First-principles data

CCSD(T)//ωB97X-D3(BJ) gives the gas-phase dissociative ionization e⁻ + GeCl3(OEt) → GeCl3⁺ + OEt + 2 e⁻ (remark: not checked against measurements; a structure keeps a stray imaginary mode) a reaction threshold energy from thermochemistry at 0 K of 12.29 eV.
r²SCAN+rVV10 predicts that a gain peak (mostly the O-H stretch of weakly hydrogen-bonded OH bonded to Si; the 3rd highest in wavenumber of 3 such) in the infrared difference spectrum (after less before, reacting groups only, field normal to the surface, 20 cm-1 line width) of the step Hf-O-H* + ZrCl4 → Hf-O-ZrCl3* + HCl (earlier: HfCl4 binds at O-H and loses Cl as HCl, then H2O replaces the grafted group's Cl with OH, releasing HCl (three times)) on α-cristobalite SiO2(101) surface with 4.9 single silanol groups per nm² (1.6 nm² per periodic cell) (remark: not checked against measurements; the product may have lower forms) has an infrared intensity per cell of a single line as high as the gain peak of 170 km/mol.
r²SCAN+rVV10 gives a single Ni adatom on a bare TiO2 anatase (101) slab (remark: the adatom is metastable, as it's lower once it enters or rearranges the surface; it lies within the top layers, so is no ordinary adatom) a shortest interatomic distance to O at the equilibrium adsorption site (lowest in energy) of 1.90 angstrom, an adatom height at the lowest-energy site, relative to the outermost atom of the clean surface of -0.04 angstrom, a Bader partial charge at the energetically preferred site of 0.82 e and an absolute Hirshfeld spin moment of the adatom at its most stable site of 0.89 Bohr magnetons.
BEEF-vdW on rev-vdW-DF2 geometries gives an ordered monolayer of the phosphonic acid C10H6F17O3P (R-PO(OH)2 → RPO3H* + H*, R = 1H,1H,2H,2H-perfluorodecyl, H* on a surface anion) on rutile SnO2, clean (110) surface (remark: not checked against measurements; sensitive to the slab's thickness; a small difference, which magnifies errors; at one density or more, protons moved, so the layer isn't quite the equation's product) a reaction energy ΔEr per molecule inserted into the monolayer (from 1.86 to 2.33 molecules/nm², negative if downhill) of -4.2 eV.
r2SCAN meta-GGA predicts that antipolar orthorhombic (Pbca) Hf0.5Zr0.5O2 with Se on 1.56% of the anion sites (stress-free, one quasi-random Hf16Zr16O63Se cell) (remark: not checked against measurements) has a shortest pseudocubic lattice parameter of 5.052 angstrom, an intermediate axis length of the pseudocubic unit cell of 5.095 angstrom and a longest pseudocubic lattice parameter of 5.271 angstrom.
DFT (PBEsol) gives a-Co35W65 (melt-quenched, collinear ferromagnetic initialisation) (remark: not fully relaxed; a learned potential made the glass) an approximate Co contribution to the projected density of states at the Fermi level of 48 % and an approximate W contribution to the projected density of states at the Fermi level of 52 %.
PBEsol ΔSCF on r²SCAN+rVV10 geometries predicts that an O atom (bonded to O, and to Si of the surface) of intact adsorbed O2 on buckled-dimer Si0.5Ge0.5(100)p(2×2) surface without adsorbates (θ = 0.82 nm⁻²) (remark: not checked against measurements; one random arrangement of the alloy; at best metastable, as a reacted form is lower; less sure, as electrons probably drifted into a level that the hole pulls down) has an EB(O 1s) − EB(O 1s of O bonded to 2 H in gas-phase H2O) of -3.38 eV.
r2SCAN meta-GGA predicts that Ca/Ge co-substituted wurtzite GaN with cation-site fractions of 4.17% Ca and 4.17% Ge (no applied stress, one quasirandom Ga44Ca2Ge2N48 supercell, lowest-energy route found for polarity inversion of 48 f.u., path unconstrained) (remark: not checked against measurements) has an energy barrier for polarization reversal of 105.2 meV per formula unit.
r2SCAN meta-GGA gives an O atom (bonded to 1 Ga and 3 Zn; 2.62 Å from the defect) at an O vacancy holding one H (charge -1; as H on metal; the missing O was bonded to 1 Ga and 3 Zn; nearest metals Zn at 1.7 Å, Ga at 1.9 Å, Zn at 1.9 Å, Zn at 2.0 Å and Zn at 3.5 Å) in amorphous Ga-Zn oxide (Ga:Zn = 1:2) (remark: not checked against measurements; a learned potential made the glass; it may ionize in a larger cell; metals trap two of the electrons, and in HSE06 such forms are almost never as stable as charge +1; without the cell's charged background, about 0.2 eV higher per unit of positive charge; with the core hole its sign may differ) an O 1s BE shift (initial state only) vs. mean O BE of the defect-free film of -0.96 eV and an O 1s binding energy shift in the initial-state approximation, relative to the same atom without the defect of -0.30 eV.
PBEsol on HSE06 geometries gives an Al–Te defect pair (Al_Si–Te_Si) in Si-I (charge 0, spin 1/2, about C3v symmetry, nucleus: Te with 3 Si at 2.62 Å and 1 Al at 2.69 Å, part of the defect, 2.62 Å from the atom with the most spin) (remark: the cell is far too small for this state; the isotropic part lacks core polarization; in a test radical the isotropic part was over 25% off the all-electron value) a Fermi contact hyperfine coupling of ¹²⁵Te of -1869 MHz and an anisotropic ¹²⁵Te hyperfine constant b (A∥ = a + 2b) of -18.5 MHz.
HSE06 ΔSCF gives an O atom (bonded to 1 Ga at 1.82 Å, 1 Zn at 1.87 Å and 1 In at 2.11 Å; 3.9 Å from the defect's centre; 4.3 Å into the amorphous InGaZn4O7 from the interface) at C on O's site with added H (charge -1; 1.6 Å into the amorphous InGaZn4O7 from the interface) in a stack of amorphous Al2O3 film on amorphous InGaZn4O7 (remark: atoms' shifts narrowly missed their lab check; one small model of the interface) a XPS binding-energy shift of O 1s from the same atom's defect-free value of -0.28 eV.
r²SCAN+rVV10 predicts that the etch step *Ga + *OH + HCl(g) → *Ga-Cl + H2O(g) (HCl turning OH into H2O; once the site has reacted with 1 HCl) on β-Ga2O3(010) (clean surface) (A_cell = 1.37 nm²) (remark: not checked against measurements; a barrierless path may exist; the surface is metastable, as it has a lower form) has an activation barrier relative to the adsorbed reactants of 0.15 eV, an E(TS) − E(separated reactants) of -0.19 eV and a backward activation energy Ea,b (adsorbed products as reference) of 1.23 eV.
RPBE on r²SCAN geometries predicts that substitutional Ru on the Si site in Ni2Si (space group Pnma) (remark: not checked against measurements) has a defect formation energy of dissolved Ru, chemical potentials fixed by bulk Ru and bulk Si of 2.87 eV.
RPBE ΔSCF on r²SCAN+rVV10 geometries gives a surface Mo atom (bonded to 10 Mo, and to 2 O of the adsorbate; 0.1 Å above the adsorbate-free surface's top heavy atom) beside intact adsorbed SO2 on clean Mo(110) surface (θ = 0.89 nm⁻²) (remark: at best metastable, as a reacted form is lower) a BE(Mo 3d5/2) relative to the Fermi edge with single-line experimental calibration of 227.94 eV and a Mo 3d5/2 core-level shift with respect to the substrate line of 0.05 eV.
rev-vdW-DF2//r²SCAN+rVV10 predicts that the ligand transfer F* + BCl3 → Cl* + BFCl2, which hands Cl to a top In atom (originally bonded to 6 F; already with 2 Cl in place of as many F) on (01-12)-oriented InF3 surface (1.17 nm² slab cell) (remark: r2SCAN+rVV10 missed its lab check on barriers; the saddle may be that of another motion) has an activation barrier relative to the adsorbed state of 0.80 eV, an energy of the transition state relative to the isolated reactants of -0.28 eV and a reverse barrier (from the adsorbed state) of 1.06 eV.
r²SCAN molecular dynamics predicts that a recoiling B atom in BN (hexagonal BN structure, bonded to 3 N, 192-atom cell at 0 K, at r2SCAN+rVV10's lattice, kicked about 3° off [10-10], 59° from pointing at a bonded neighbour, on a line that passes 0.1 Å from the N atom 2.9 Å ahead) (remark: not checked against measurements) has a stored defect energy after relaxation (67.5 eV PKA) of 9.34 eV and a stored defect energy after relaxation (74 eV PKA) of 17.59 eV.
HSE06-D3(BJ)//r²SCAN+rVV10 predicts that the ligand transfer F* + AlCl(CH3)2 → CH3* + AlFCl(CH3), which hands CH3 to a top Hf atom (originally bonded to 6 F; already with 2 CH3 in place of as many F) on (100)-oriented HfF4 surface (1.52 nm² slab cell) (remark: r2SCAN+rVV10 missed its lab check on barriers; a lower path may exist; other bonds change too; the barrier may be largely the molecule's release from another site; the product has a lower form) has an overall barrier height with desorption, max(Ej − Ei) for state j after state i of 3.19 eV.
LC-ωPBE-D3(BJ)/SMD//B3LYP-D4 predicts that Si–N bond cleavage by H3PO4 together with H3O⁺ in the silicon nitride cluster model Si(NH2)3-NH2 in aqueous solution (associative mechanism, not the lowest pathway located, 3 additional explicit waters, preformed etchant complex at 1 mol/L) (remark: this method missed its lab check; ωB97M-V's Si-N barriers are far below those from measured etch rates) has a largest free energy barrier at 25 °C measured from the reactants or any preceding minimum of 71.5 kJ mol⁻¹.
r²SCAN+rVV10 + transition-state theory with a kT/h prefactor gives the oxygen vacancy near the interface between Al2O3 and As-terminated In0.5Ga0.5As(001) (1.8 Å into the amorphous Al2O3 from interface 1, the upper As-terminated (001) face of In0.5Ga0.5As against Al2O3, total charge 0, reaction: the O vacancy + H2 → 2 H on its cations) (remark: one path at one site in one model; not checked against measurements) a base-10 logarithm of the reverse rate constant (s⁻¹) including zero-point energy at 125 °C of -10.0 and a base-10 logarithm of the reverse rate constant (s⁻¹) including zero-point energy at 400 °C of -0.4.
rev-vdW-DF2 predicts that SiH3OCH3* on Si-terminated HfSi(210) (cell axes b < c < a) (remark: this method missed its lab check on binding energies) has a harmonic ΔG_ads at 200 °C, 10 Pa of -0.35 eV, a harmonic ΔG_ads at 300 °C, 10 Pa of -0.08 eV and a harmonic ΔG_ads at 400 °C, 10 Pa of 0.19 eV.
HSE06 on r²SCAN geometries predicts that an In atom (bonded to 4 O; 3.28 Å from the defect) at an O vacancy with one H 3.6 Å away (charge -1; as H on metal; the missing O was bonded to 2 In, 1 Ga and 1 Zn; the metals nearest to the vacant site are Zn at 1.8 Å, In at 1.8 Å, Zn at 2.5 Å, In at 2.7 Å and In at 3.5 Å) in amorphous 4:1:1 indium-gallium-zinc oxide (remark: such values missed their lab check, which had only other elements; a learned potential made the glass; it may ionize in a larger cell; metals trap two of the electrons, and in HSE06 such forms are almost never as stable as charge +1) has a ¹¹⁵In C_Q of -169 MHz.
r2SCAN meta-GGA predicts that an O atom (bonded to 2 Ga and 2 Zn; 3.07 Å from the defect) at an O vacancy (charge 0; the missing O was bonded to 2 Ga and 2 Zn; nearest metals Ga at 1.5 Å, Zn at 1.6 Å, Zn at 2.3 Å, Ga at 2.7 Å and Ga at 3.5 Å) in amorphous 1:3:6 indium-gallium-zinc oxide (remark: such values missed their lab check; a learned potential made the glass) has an oxygen-17 quadrupolar coupling C_Q of -1.94 MHz and an asymmetry parameter of the nuclear quadrupole interaction of 0.37.
HSE06 on r²SCAN geometries predicts that amorphous SiBCN with 8% H and one added Y atom (charge state +3, EF at midgap, averaged over the lowest-energy site of each cell) (remark: not checked against measurements; the glass is a bond-switching model; the guest binds to a flaw of the glass in some cells; the glass settled further in some cells) has an insertion energy relative to an isolated Y atom of -5.73 eV.
r2SCAN meta-GGA predicts that heavily doped ZnTe (F-43m) with 1.56% substitution of Te by Sb ([Sb] = 2.8×10²⁰ cm⁻³) (neutral dopant superlattice, r2SCAN+rVV10 cell parameters of the undoped host) (remark: not checked against measurements) has a Δ(E_VBM − EF) on switching on spin-orbit coupling for the pristine host in the rigid-band approximation (RBA) at the same p-type carrier density of 0.095 eV.